Calculated properties

Compound & Case & Functional & Remark & Electron barrier from the Fermi level to the oxide's CBM [eV] \\
\hline
amorphous ZrO₂ film with TiN(001) top and bottom electrodes & interface #1 & LAK & one small model of the interface; the same calculation in HSE06 failed its lab check & 0.73 \\
amorphous HfO₂ layer between (001)-oriented TaN electrodes with an added O coverage of 4.8 nm⁻² & interface #1 & HSE06 hybrid DFT & one small model of the interface; this method failed its lab check & 1.71 \\
amorphous SiO₂ layer between (001)-oriented TaN electrodes with an added O coverage of 4.0 nm⁻² & interface #1 & r2SCAN meta-GGA & one small model of the interface; the same calculation in HSE06 failed its lab check & 3.01 \\
a stack of amorphous ZrO2 between Pt(111) electrodes & interface 2 & HSE06 hybrid DFT & one small model of the interface; run without spin; this method failed its lab check & 3.15 \\
a stack of amorphous HfO2 between W(110) electrodes with 6.2 more O per nm² & interface 2 & DFT (PBEsol) & one small model of the interface; the same calculation in HSE06 failed its lab check & 0.79 \\
a stack of monoclinic HfO2(001) between TiN(111) electrodes & interface 2 & DFT (PBEsol) & one small model of the interface; the same calculation in HSE06 failed its lab check & 0.72 \\
stack of orthorhombic Hf0.5Zr0.5O2 between W(001) electrodes with 6.0 more O per nm² & interface #2 & HSE06 hybrid DFT & one small model of the interface; this method failed its lab check & 2.10 \\
a stack of amorphous Al2O3 between Mo(110) electrodes with 6.2 more O per nm² & interface 2 & HSE06 hybrid DFT & one small model of the interface; this method failed its lab check & 1.72 \\
amorphous HfO₂ between (0001)-oriented ruthenium electrodes & interface #2 & LAK & one small model of the interface; the same calculation in HSE06 failed its lab check & 2.25 \\
stack of orthorhombic Hf0.5Zr0.5O2 between TiN(111) electrodes with 5.6 more O per nm² & interface #1 & LAK & one small model of the interface; the same calculation in HSE06 failed its lab check & 0.12 \\
stack of monoclinic HfO2(001) between Ti3AlC(001) electrodes & interface #2 & r2SCAN meta-GGA & one small model of the interface; the same calculation in HSE06 failed its lab check & 0.58 \\
a stack of amorphous Ta2O5 between TiN(001) electrodes with 5.2 more O per nm² & interface 2 & LAK & one small model of the interface; the same calculation in HSE06 failed its lab check & 1.75 \\
a stack of amorphous Al2O3 between Ru(0001) electrodes & interface 1 & r2SCAN meta-GGA & one small model of the interface; the same calculation in HSE06 failed its lab check & 2.06 \\
a stack of amorphous Al2O3 between Pt(111) electrodes & interface 2 & LAK & one small model of the interface; run without spin; the same calculation in HSE06 failed its lab check & 2.13 \\
amorphous Al₂O₃ film with TiN(001) top and bottom electrodes & interface #1 & r2SCAN meta-GGA & one small model of the interface; the same calculation in HSE06 failed its lab check & 0.31 \\